formula; symmetry; system; functional; remark; result
CaF2-type CoSi2; -; neutral missing Si atom, 24-atom supercell; DFT-PBEsol; -; density of states within about 0.4 eV of the Fermi level 0.439 states/eV per atom
SrAg2; #74; -; DFT-PBEsol; -; density of states within about 0.4 eV of the Fermi level 0.380 states/eV per atom
Nb2AsP; #44; -; r2SCAN+SOC; doubtful: the average over energy may be far from the value at the Fermi level itself, and can even change the other way; density of states within about 0.4 eV of the Fermi level 0.252 states/eV per atom
BiRuO3; #161; Cd atom occupying a Bi lattice site, 1 out of 6; DFT-PBEsol; -; density of states within about 0.4 eV of the Fermi level 0.624 states/eV per atom
Ti3CN2; #164; O atom occupying a N lattice site, 1 out of 8; DFT-r2SCAN; -; density of states within about 0.4 eV of the Fermi level 0.381 states/eV per atom
SnSi2Ge3; P3m1; S substituting for Ge (next to 1 Ge and 3 Sn), 1 in 12; DFT-r2SCAN; -; density of states within about 0.4 eV of the Fermi level 0.213 states/eV per atom
Ti8C2SeS; #21; -; SCAN; -; "density of states within about 0.4 eV of the Fermi level 0.713 states/eV per atom; energy of mixing from Ti4CS and Ti4CSe in the I-4m2 structure -0.847 meV/atom"
Co3NiSi8; #47; Fe atom occupying a Co lattice site (site 1 of 2), 1 out of 6; DFT-PBEsol; -; density of states within about 0.4 eV of the Fermi level 0.319 states/eV per atom
Al8BC5; #166; neutral missing C atom (site 3 of 3), 42-atom supercell; DFT-PBEsol; doubtful; density of states within about 0.4 eV of the Fermi level 0.125 states/eV per atom
Hf4ZrC5; Immm; -; rev-vdW-DF2; -; density of states within about 0.4 eV of the Fermi level 0.149 states/eV per atom
CoNi3Si8; #221; -; DFT-PBEsol; doubtful; density of states within about 0.4 eV of the Fermi level 0.170 states/eV per atom
Nb2TaCN2; #38; -; revTPSS; -; density of states within about 0.4 eV of the Fermi level 0.443 states/eV per atom
LaNi4Al; #187; -; DFT-PBE; -; density of states within about 0.4 eV of the Fermi level 0.678 states/eV per atom
MoVS2Te2; #156; neutral missing vanadium atom, 24-atom supercell; DFT (LDA); -; "density of states within about 0.4 eV of the Fermi level 0.353 states/eV per atom; net spin moment of the cell 0.002 μB; largest spin moment on one atom 0.001 μB"
MoSi2C3; #156; In atom occupying a Si lattice site (site 4 of 4), 25% In doping; MS2; -; density of states within about 0.4 eV of the Fermi level 0.349 states/eV per atom
Sr2TiNbO6; #87; neutral missing O atom (6-fold site), 30-atom supercell; DFT-PBE; doubtful: the average over energy may be far from the value at the Fermi level itself, and can even change the other way; density of states within about 0.4 eV of the Fermi level 0.296 states/eV per atom